{"formula": "La2O4SeTeY2", "sg": "Amm2", "case": "-2% biaxial strain in the (001) plane", "xc": "r²SCAN+SOC", "calculated minimum vertical band gap [eV]": 2.543}
{"formula": "silicon ditelluride (SiTe2)", "sg": "Ibam", "case": "+0.75% biaxial strain in the (001) plane", "xc": "LDA", "remark": "doubtful: the gap is so narrow that the bands may be crossed or inverted", "calculated minimum vertical band gap [eV]": 0.200}
{"formula": "InGa4As5", "sg": "I-4m2", "case": "on the lattice of InGa4P5", "xc": "v2-sregTM", "calculated minimum vertical band gap [eV]": 1.202, "experiment": "Ga0.8In0.2As (alloy, F-43m): band gap = 1.13 eV (film, 300 K, direct, epitaxial single crystal on (100) GaAs, n = 1e17 to 1e18 cm-3, electroreflectance)"}
{"formula": "CdSb2", "sg": "I4_122", "case": "+1.5% biaxial strain in the (110) plane", "xc": "HSE", "calculated minimum vertical band gap [eV]": 0.701}